Simulation summary

* GdCuCd7Zn7Te8Se8 in Cm, (201) surface: r2SCAN+rVV10 (remark: may be polar) surface energy 0.5 J/m²
* BiNbO5 in Cc, (20-1) surface: r²SCAN (remark: may be polar) surface energy 0.8 J/m²
* Ba3Sc2Te2O12 in P42/mcm, (112) surface: r²SCAN surface energy 1.3 J/m²
* cubic cesium silver bismuth chloride, (110) surface: r²SCAN surface energy 0.2 J/m²
* Ca10(AsO4)6(O2) in P-3, (10-11) surface: r²SCAN surface energy 0.8 J/m²
* NaBaHfSbO6 in P21/m, (001) surface: r²SCAN surface energy 1.2 J/m²
* MgGe3O7 in P-1, (-121) surface: r²SCAN surface energy 1.0 J/m²
* SnTe (tin telluride) in P63/mmc, (0001) surface: r2SCAN+rVV10 surface energy 0.4 J/m²